DFT results

Within r²SCAN, the (010) surface of OsBiSe [P21/c] (16.0 Å film) is found to have a calculated band gap of 0.21 eV.
Within HSE, tetragonal Nb8Au(101) [I4/mmm] (t_film = 9.5 Å) is found to have a calculated band gap of 0.00 eV.
Within PBEsol+DMFT, cubic TiFeIrGa(110) [F-43m] (t_film = 4.2 Å) is found to have a calculated band gap of 0.00 eV.
orthorhombic Ir2Si(001) [Pnma] (t_film = 11.5 Å) was studied in r²SCAN, where its calculated band gap equals 0.00 eV.